Computed values

Crystal, Case, Functional, Remark, Result
Mo(321) with adsorbed COOH, -, rev-vdW-DF2, -, "d_min(O–Mo), adsorbate O to surface Mo 2.19 Å; d_min(C–Mo), adsorbate C to surface Mo 2.12 Å; r(O–C) within the adsorbate 1.34 Å; r(O–H) within the adsorbate 0.98 Å"
CH3O adsorbed on the (110) facet of tetragonal-phase MoSi2 terminated by molybdenum and silicon, -, rev-vdW-DF2, -, "d_min(O–Mo), adsorbate O to surface Mo 1.92 Å; longest intra-adsorbate C-H bond length 1.11 Å; r(C–O) within the adsorbate 1.40 Å"
clean beta-phase Mo2N(001) substrate after CF3COOH adsorption, "adsorbed as the whole molecule, 0.69 per square nanometre", rev-vdW-DF2, "the surface is metastable, as it has a lower form", d_min(O_ads-Mo_surf) 2.04 Å